When a Ga atom (bonded to 5 O at 1.81 to 2.05 Å) in InGaZnO4 in the amorphous state (non-defective cell, melt-quench realization 3) is calculated with r²SCAN with semicore states (remark: such values missed their lab check; a learned potential made the glass), the quadrupole coupling C_Q of ⁷¹Ga is 18.9 MHz.
When a Ga atom (bonded to 5 O at 1.88 to 2.01 Å) in amorphous In-Ga-Zn oxide (In:Ga:Zn = 3:1:1) (defect-free, quenched sample 3) is calculated with LAK on r²SCAN geometries (remark: such values missed their lab check; a learned potential made the glass), the quadrupole coupling C_Q of ⁷¹Ga is -11.5 MHz.
We ran r²SCAN on a Ga atom (bonded to 5 O; 2.54 Å from the defect) at interstitial H (charge -1; as a hydroxyl; nearest metals Ga at 2.4 Å, Ga at 2.4 Å, Ga at 2.5 Å, Ga at 2.8 Å and Ga at 3.2 Å) in Ga2O3 in the amorphous state (remark: such values missed their lab check; a learned potential made the glass; metals trap two of the electrons, and in HSE06 such forms are almost never as stable as charge +1; includes a lasting rearrangement of the glass) and found that its quadrupole coupling C_Q of ⁷¹Ga is 14.0 MHz and its field-gradient asymmetry η is 0.47.
We ran LAK on r²SCAN geometries on a Ga atom (bonded to 5 O at 1.85 to 2.24 Å) in amorphous phase of In-Ga-Zn-O with 1:3:2 cation stoichiometry (non-defective cell, melt-quench realization 2) (remark: such values missed their lab check; a learned potential made the glass) and found that its quadrupole coupling C_Q of ⁷¹Ga is -16.6 MHz.